## melt-quenched amorphous Si0.88Ba0.12O1.02N0.574
r²SCAN results
remark: a learned potential made the glass
εs: 7.18

## amorphous Zr23.4Hf14.4O35.5N26.7
r²SCAN results
remark: a learned potential made the glass
εs: 26.9